When ordered In0.4Al0.6As in C2, No. 5 ((001) in-plane biaxial strain of +2%) is calculated with PBE+D3(BJ), the effective mass of electrons is 0.05 m0.
When Ba2TaSnO6 in P4/mmm, No. 123 is calculated with MACE-MPA-0 (machine-learned potential), the wavenumber of the lowest-lying optical phonon at the Brillouin zone centre (negative if imaginary) is -112.3 1/cm.